formula, system, theory, remark, thermochemical threshold energy at 0 K [eV]
the gas-phase ion-pair formation e⁻ + Ni(vtms)(CO)2 → Ni(CO)2⁻ + SiMe3(vinyl)⁺ + e⁻, vtms: vinyltrimethylsilane, PBE0-D3(BJ)//ωB97X-D3(BJ), not checked against measurements; the double hybrid and the other functionals disagree, 9.80
gas-phase dissociative electron attachment e⁻ + SiMe3I → SiMe2I + CH3⁻, -, ωB97M-V//ωB97X-D3(BJ), not checked against measurements, 3.90